First-principles data

* Sr3Mn2O8 [R-3m]: r2SCAN+rVV10 enthalpy of formation -2.61 eV/atom
* K2LaBiS4 [P2/m]: HSE06 enthalpy of formation -1.46 eV/atom
* monoclinic TiMoS3Se [Cm]: optB86b-vdW (remark: doubtful: it includes the strain energy of another functional's geometry) enthalpy of formation -1.03 eV/atom
* tetragonal V2Ni3 [I4/mmm]: PET-OMat-S (machine-learned potential) enthalpy of formation -0.17 eV/atom
* rhombohedral Ag5H4F [R-3m]: r2SCAN enthalpy of formation 0.00 eV/atom
* PdAu2In [P4/mmm]: r2SCAN enthalpy of formation -0.31 eV/atom
* cubic PtGe2 [Fm-3m]: PBEsol enthalpy of formation -0.35 eV/atom
* cubic Cd2Ta2O7 [Fd-3m]: r2SCAN+D3(BJ)-ATM enthalpy of formation -2.52 eV/atom
* tetragonal BaCu2AlS4 [I-42m]: PBEsol enthalpy of formation -0.98 eV/atom
* rhombohedral Hg5Se4Te [R3m]: PET-OMat-S (machine-learned potential) enthalpy of formation -0.18 eV/atom
* o-MAX TiMo2AlC2: vdW-DF3-opt1 enthalpy of formation -0.56 eV/atom
* orthorhombic Ca2IrPtN2 [Pmmm]: mBEEF enthalpy of formation -0.71 eV/atom